DFT results

* Re3B in Cmcm, no. 63: r²SCAN enthalpy of formation -0.21 eV/atom
* Hf2Mo2C3N in R3m, no. 160: LDA enthalpy of formation -0.77 eV/atom
* Zn4Te3Se in Pm-3m, no. 221: LDA enthalpy of formation -0.16 eV/atom
* Ga3Al3AsP5 in P1, no. 1: PET-OMat-S (machine-learned potential) enthalpy of formation -0.50 eV/atom
* NaZnGa8 in C2/m, no. 12: LDA (remark: doubtful: it includes the strain energy of another functional's geometry) enthalpy of formation -0.01 eV/atom
* HfZrGeSiO8 in I-4, no. 82: SevenNet-0 (machine-learned potential) enthalpy of formation -2.84 eV/atom
* TiMoCoNi in F-43m, no. 216: PBE enthalpy of formation -0.05 eV/atom
* MgCd2ZnTe4 in P3m1: PBEsol enthalpy of formation -0.48 eV/atom